* AlB2-type VB2 in No. 191: HSE ΔE_f -0.8 eV atom⁻¹; vs observed: formation enthalpy = -203.9 kJ/mol, or -0.7044 eV/atom (hexagonal)
* Co2Ta in No. 227: HSE (remark: doubtful: it includes the strain energy of another functional's geometry) ΔE_f 0.1 eV atom⁻¹